Task: estimate the rev-vdW-DF2 result for Hg5S4O14 (P-1).
Answer: magnetic moment per atom 0.0 μB per atom

Task: estimate the r²SCAN result for LiCa2In (Fm-3m).
Answer: magnetic moment per atom 0.0 μB per atom

Q: What does r2SCAN+rVV10 give for IrLi2 (P6/mmm)?
A: The magnetic moment per atom is 0.0 μB per atom.

Q: What does r²SCAN give for Pb4O7 (Fd-3m)?
A: The magnetic moment per atom is 0.0 μB per atom.

Q: What does r²SCAN give for MoWC2 (P-6m2)?
A: The magnetic moment per atom is 0.0 μB per atom.

Q: What does PBEsol give for Cu2GeO3 (Cmc21)?
A: The magnetic moment per atom is 0.0 μB per atom.

Task: estimate the r²SCAN result for rock-salt ScSe (Fm-3m).
Answer: magnetic moment per atom 0.0 μB per atom

Task: estimate the r²SCAN result for TaScO4 (I41/a).
Answer: magnetic moment per atom 0.0 μB per atom